According to HSE06, UCaO3 (No. 62) has a calculated lowest direct bandgap of 2.50 eV.

At the r2SCAN+rVV10 level, AgTe2I (No. 5) shows a calculated electronic band gap of 0.89 eV.

According to r2SCAN, Os2TaZrSi2 (No. 31) has a cell volume per atom of 15.4 Å3/atom.

At the HSEsol level, MgRbSb (No. 187) shows a net magnetization of 0.00 μB/atom.